First-principles data

crystal & space group & system & functional & remark & result \\
\hline
wz-GaN:Mg,Ti with 16.7% Mg and 16.7% Ti as percentages of all cation sites & - & stress-free, one quasi-random Ga32Mg8Ti8N48 cell & r2SCAN+rVV10 & - & mean Z*$_⊥$(Ga), perpendicular to c 2.73 e; average Born effective charge of Ga along the c axis 2.84 e; mean Z*$_⊥$(Mg), perpendicular to c 1.91 e; average Born effective charge of Mg along the c axis 2.08 e; mean Z*$_⊥$(Ti), perpendicular to c 3.51 e; average Born effective charge of Ti along the c axis 3.79 e \\
gaseous NClBr2 & - & name: dibromochloroamine & binary-encounter-Bethe (BEB) theory on Hartree-Fock orbitals with an ωB97M-V threshold & not checked against measurements & total ionization cross section at an incident electron energy of 10 eV 0.0164 Å²; total ionization cross section at an incident electron energy of 12 eV 0.380 Å²; total ionization cross section at an incident electron energy of 15 eV 2.03 Å²; total ionization cross section at an incident electron energy of 20 eV 4.94 Å²; total ionization cross section at an incident electron energy of 30 eV 8.79 Å²; total ionization cross section at an incident electron energy of 50 eV 11.8 Å² \\
amorphous phase of In-Ga-Zn-O with 4:1:1 cation stoichiometry & - & In atom (neighbours O at 2.12, 2.12, 2.15, 2.30, 2.33 and 2.42 Å; nearest metal In at 3.18 Å; 2.7 Å from the defect) at interstitial H (charge +1; as a hydroxyl; nearest metals In at 2.6 Å, Zn at 2.6 Å, In at 2.7 Å, In at 2.8 Å and Ga at 3.2 Å) & LAK on r2SCAN geometries & such values missed their lab check, which had only other elements; a learned potential made the glass & ¹¹⁵In C_Q -234 MHz; η$_Q$ 0.71 \\
bare (0001)-oriented ruthenium surface & - & O atom (in C4CrO4; bonded to C, and to Ru of the surface; O-C 1.21 Å, O-surface Ru 2.24 Å) of reacted Cr(CO)6 (split into C4CrO4 (on Ru) and 2 × CO (on Ru)), coverage 0.99 per nm² & PBEsol ΔSCF on r2SCAN+rVV10 geometries & its lab check passed, but had no case like this; other products may be lower & Fermi-referenced O 1s XPS binding energy calibrated to a single measured peak 531.46 eV \\
ClF$_3$/α-quartz SiO$_2$(0001), geminal silanol density 9.7 nm⁻² & - & coverage 0.70 per nm², intact & r2SCAN+rVV10 & - & deformation energy of the substrate 0.26 eV; distortion energy of the adsorbate, E$_{dist}$,ads 0.09 eV; interaction energy (E$_{int}$) of the distorted fragments, adsorbate and surface -0.85 eV; change in nonlocal dispersion energy on adsorption -0.15 eV; adsorption ΔZPE 0.02 eV; ω$_{max}$ of the adsorbate (harmonic) 704 cm⁻¹ \\
HfSiO4 & I41/amd & La on Si's site & DD-RSH-CAM & - & nearest-neighbor La-O distance (charge state +3) 2.04 Å; La off-site displacement, q = +3 1.25 Å; nearest-neighbor La-O distance (charge state +2) 2.12 Å; La off-site displacement, q = +2 0.70 Å; nearest-neighbor La-O distance (charge state +1) 2.12 Å; La off-site displacement, q = +1 0.70 Å \\
orthorhombic Sb2Se3 & Pnma & C on Sb's site, on the 4c site with 5 Se neighbours at a mean 2.84 Å & HSE06 hybrid DFT & not checked against measurements & ZPL (h⁺ capture at q = -1) 1.29 eV \\
gas-phase dissociative ionization e⁻ + GaH2(OiPr) → GaH2 + OiPr⁺ (rearranged) + 2 e⁻ & - & - & CCSD(T)//ωB97X-D3(BJ) & not checked against measurements & thermochemical threshold at 0 K 9.89 eV \\